We ran r2SCAN on YbNa3F7 (Cm) and found that its ρ × λ (worst axis) is 920 ×10⁻¹⁶ Ω m² and its transport spin polarization Pt is -100 %.
We ran r2SCAN on Rh3Ho5 (P6_3/mcm) and found that its ρ × λ (worst axis) is 32.4 ×10⁻¹⁶ Ω m² and its transport spin polarization Pt is -3 %.
When ZnCo2Sc5 (I4/mcm) is calculated with r2SCAN, the ρ × λ (worst axis) is 31.4 ×10⁻¹⁶ Ω m².
When Hf4Ni2AsP (Pm) is calculated with r2SCAN, the ρ × λ (worst axis) is 48.7 ×10⁻¹⁶ Ω m².